formula & symmetry & system & functional & remark & result \\
\hline
orthorhombic In2NP & Pmc21 & - & r2SCAN+SOC & doubtful: it includes the strain energy of another functional's geometry & formation energy -0.13 eV per atom \\
rhombohedral AlBP2 & R3m & under 4.5 GPa pressure & HSE06 & - & theoretical band gap 1.12 eV \\